Computed values

DFT-PBEsol predicts that intermetallic V₃PdCu₃Mg (space group P4mm) (-1.2% (001) biaxial strain) has a volume of 13 Å³/atom.

DFT (LDA) gives INaO₄ (space group I4₁/a) (under uniaxial strain of +2.4% in the [110] direction, other dimensions fixed) a total energy per atom referenced to zero strain of 1.599 meV/atom and an applied uniaxial stress (σ > 0 for tension) of 1.526 GPa.

rVV10 gives molybdenum chromium selenide (MoCrSe₆) (space group Pm) (4.5 GPa) a DOS within ~0.2 eV of E_F of 0.359 states/eV per atom.

r2SCAN+rVV10 gives Al₃As₂P (space group Imm2) a bulk modulus B_0 of 82 GPa.

DFT-PBE predicts that lead zirconium tin oxide (Pb₂ZrSnO₆) (space group Pmm2) has a calculated density of 8.190 g/cc, a mean nearest-neighbour distance of 2.145 Å, a length of lattice vector a of 4.157 Å, a unit-cell parameter b of 8.264 Å, a lattice parameter c of 4.252 Å and an average nearest-neighbor distance at the 5-coordinate Zr site of 2.080 Å.

PET-OMat-S (machine-learned potential) predicts that Na2FeO4 (space group Cmcm) has a volume of 14 Å³/atom.

DFT (LDA) gives WMoCo6 (space group P-6m2) (+3% uniaxial strain along [11-20]) a net spin moment of 0.1 Bohr magnetons per atom.

DFT-PBEsol predicts that intermetallic MnCo₃PbGa₃ (space group R3) (-2% (0001) biaxial strain) (remark: doubtful) has a DOS within ~0.2 eV of E_F of 0.385 states/eV per atom and a spin polarization ratio near the Fermi energy of -18.22 %.

PET-OMat-S (machine-learned potential) predicts that NNbSiV (space group R3m) (remark: without LO-TO splitting) has a highest Γ-point phonon frequency of 562 cm^-1.

DFT (r2SCAN) predicts that B2 NiGa (space group Pm-3m) has a DOS within ~0.2 eV of E_F of 0.408 states/eV per atom, a Hill-averaged shear modulus G_H of 50.40 GPa, a modulus of elasticity (Hill average) of 138.0 GPa, a second-order elastic constant C11 of 199.6 GPa, a second-order elastic constant C12 of 163.0 GPa and a second-order elastic constant C44 of 96.44 GPa.

Measurements on O2Sn (P42/mnm) find a bulk modulus of 205 GPa. rigid-ion Morse (force field) predicts that rutile O₂Sn has a bulk modulus B_0 of 214 GPa.

revPBE predicts that tungsten rhenium oxide (W₂ReO₉) (space group P4/mmm) (remark: doubtful: it includes the strain energy of another functional's geometry) has a ΔE_f of -1.8 eV per atom.

PET-OMat-S+D3(BJ) (machine-learned potential) predicts that half-Heusler GePtTi has a bulk modulus B_0 of 160 GPa.

DFT-PBEsol gives barium strontium titanium oxide (BaSrTi₂O₆) (space group Pm) (+2.4% (100) biaxial strain) a length of lattice vector a of 3.881 Å, a unit-cell parameter b of 4.028 Å, a lattice parameter c of 8.090 Å, a calculated density of 5.470 g/cc, a mean nearest-neighbour distance of 2.077 Å and a largest Sr–ligand distance in the first coordination shell of 2.922 Å.

rVV10 predicts that FeS₂Se₂V (space group P6̄m2) has a calculated density of 4.903 g/cc, a mean nearest-neighbour distance of 2.410 Å, a length of lattice vector a of 3.263 Å, a lattice parameter c of 12.08 Å and an average nearest-neighbor distance at the 6-coordinate V site of 2.391 Å.

PET-OMat-S (machine-learned potential) gives C₂GeSi₂Sn (space group Cm) a volume of 15 Å³/atom.